Computed values

When rock-salt ScSb (Fm-3m) (+0.5% biaxial strain in the (110) plane) is calculated with PBE, the DOS within ~0.2 eV of E$_{F}$ is 0.181 states/eV per atom, the average band velocity magnitude at E$_{F}$ is 6.543 10⁵ m/s, the strain energy per atom is 0.380 meV per atom and the mean in-plane stress σ$_{∥}$ (positive = tensile) is 0.602 GPa.

When HfTaVC$_{2}$ (R3m) is calculated with r2SCAN, the DOS within ~0.2 eV of E$_{F}$ is 0.351 states/eV per atom, the free-carrier plasma energy averaged over all directions is 2.529 eV, the basal-plane Drude plasma energy ħω_p is 2.422 eV, the Drude plasma energy ħω_p along the c axis is 2.732 eV, the ρ$_{0λ}$ averaged over transport directions is 25.53 10⁻¹⁶ Ω m² and the ρ$_{0λ}$ within the basal plane is 27.25 10⁻¹⁶ Ω m².